First-principles data

- hexagonal CdTe, input geometry: Cmc2_1, No. 36: DFT (PBE) bulk modulus B_0 35 GPa; vs lab value: CdTe (phase not stated): bulk modulus 42.4 GPa (298 K, adiabatic, from measured elastic constants)
- ordered Ge0.25Si0.75C (space group P3m1), (0001) biaxial strain, ε_∥ = -1.5%, ε_⊥ = 0: DFT (PBEsol) static ε_r 10.5
- rhombohedral BaTiO3 (space group R3m), uniaxial [0001] strain of +2%: hybrid DFT (HSE06) computed minimum direct energy gap 4.686 eV; vs lab value: unstrained BaTiO3 (tetragonal, P4mm): smallest direct gap 3.05 eV (single crystal, 298 K, from k^2 extrapolation, optical absorption edge)
- PbSrHf2O6 (space group Amm2), constrained to the BaSrHf2O6 lattice: PBE0@PBE computed minimum direct energy gap 5.862 eV